Calculated properties

formula & symmetry & theory & result \\
\hline
A15 PtNb3 & Pm-3n & PBEsol with spin–orbit coupling & ħΩ_p 2.3 eV; rms Fermi velocity √⟨v_F²⟩ 0.17 ×10⁶ m/s; DOS at EF summed over both spin channels 1.25 per eV per atom; electron–phonon coupling constant λ 1.35; transport e-ph coupling strength (λtr) 1.36; phonon energy at 50% of the integrated transport EPC strength λtr 14 meV \\
orthorhombic In6Ba4O13 & Iba2 & HSE06 with spin–orbit coupling & σ/τ (undoped, 900 K) 0.00017 ×10¹⁸ per Ω m s \\